{"compound": "bare Cu(100)", "system": "ordered monolayer of the carboxylic acid C11H5F17O2 (R-COOH → RCOO* + ½ H2, R = 1H,1H,2H,2H-perfluorodecyl), 2.63 molecules per nm², 1 per cell", "method": "rev-vdW-DF2", "remark": "this kind of calculation missed its lab check", "monolayer height, measured from the uncoated surface's highest atom to the molecules' highest atom with H omitted [angstrom]": 11.5}
{"compound": "unmodified HfO2(-111) in the monoclinic phase", "system": "ordered monolayer of the carboxylic acid C13H10O2 (R-COOH → RCOO* + H*, R = biphenyl-4-yl, H* on a surface anion), areal density 4.58 nm⁻², 2-molecule supercell", "method": "rev-vdW-DF2", "remark": "this kind of calculation missed its lab check", "monolayer height, measured from the uncoated surface's highest atom to the molecules' highest atom with H omitted [angstrom]": 10.0}
{"compound": "bare (111)-oriented Cu2O surface", "system": "ordered monolayer of the thiol C11H24S (R-SH → RS* + H*, R = undecyl, H* on a surface anion), areal density 3.23 nm⁻², 1-molecule supercell", "method": "rev-vdW-DF2", "remark": "this kind of calculation missed its lab check; a non-stoichiometric surface may be more stable; includes a rearrangement of the surface", "monolayer height, measured from the uncoated surface's highest atom to the molecules' highest atom with H omitted [angstrom]": 10.4}
{"compound": "bare W(110) surface", "system": "ordered monolayer of the phosphonic acid C10H6F17O3P (R-PO(OH)2 → RPO3* + H2, R = 1H,1H,2H,2H-perfluorodecyl), areal density 3.54 nm⁻², 1-molecule supercell", "method": "rev-vdW-DF2", "remark": "this kind of calculation missed its lab check", "monolayer height, measured from the uncoated surface's highest atom to the molecules' highest atom with H omitted [angstrom]": 15.5}